Simulation summary

Formula & Symmetry & Method & Formation energy [eV per atom] & experiment \\
\hline
Ga2AlP2N & I-4m2 & GGA-PBEsol & -0.3 & - \\
CaCu5-type LaCu$_{5}$ & - & PET-MAD-S 1.6 (machine-learned potential) & -0.2 & formation enthalpy = -75.7 kJ/mol (298 K) \\
TaGeSi & I4mm & PET-OMAD-S (machine-learned potential) & -0.4 & - \\
ZrTiN2 & R-3m & LDA & -2.1 & - \\
aluminum antimonide (AlSb) & F-43m & GGA-PBE & -0.2 & formation enthalpy = -50.4 kJ/mol (298 K) \\
MgZnSe$_{2}$ & P3m1 & LDA & -0.9 & - \\
AgIn$_{3}$ & P-6m2 & optB88-vdW & 0.1 & - \\
TaWC & P3m1 & r²SCAN & -0.4 & - \\
WMoN & R3m & GGA-PBE & -0.2 & - \\
KS$_{3}$Br & R3m & GGA-PBEsol & -0.3 & - \\
RhIrAgCu & P3m1 & revPBE & 0.2 & - \\
Ca$_{6}$As$_{2}$PI$_{3}$ & C2/m & GGA-PBEsol & -1.5 & - \\